## H-elimination step Mo((CH3)3CN)2(N(CH3)2)2* → Mo((CH3)3CN)2(CH3NCH2)(N(CH3)2)* + H* on an Mo(321) surface carrying 5.4 Si atoms nm⁻², in-plane cell area 1.67 nm²
harmonic transition-state theory on rev-vdW-DF2 results
remark: this method missed its lab check on clean surfaces' barriers; may be too fast, as any rise to the separated fragments isn't counted
log10 k_f(200 °C) in s⁻¹: 9.2
log10 k_f(300 °C) in s⁻¹: 10.0
log10 k_f(400 °C) in s⁻¹: 10.6
log₁₀ of the surface reaction probability per collision from the gas phase at 300 °C: 0.0